formula & symmetry & theory & E_form [eV per atom] \\
\hline
ilmenite-type MnVO3 & P-1, triclinic & r2SCAN+U & -2.3 \\
Au3ScO6 & R-3m, rhombohedral & HSE06 & -0.8 \\
Bi2Pt2AuTe4 & P-3m1, trigonal & r2SCAN+D4 & -0.3 \\
MoReB4 & P-6m2 & r2SCAN & -0.4 \\